LAK on r²SCAN geometries run on amorphous InGaZnO₄ with a low mass density of 5.24 g cm⁻³, Ga atom (bonded to 4 O; 2.05 Å from the defect) at an O vacancy (charge +2; the missing O was bonded to 1 Ga and 3 Zn; nearest metals Zn at 1.8 Å, Ga at 2.0 Å, Zn at 2.8 Å, Zn at 2.8 Å and In at 3.5 Å) (remark: such values missed their lab check; a learned potential made the glass; includes a lasting rearrangement of the glass) finished: quadrupole coupling C_Q of ⁷¹Ga = 15.0 MHz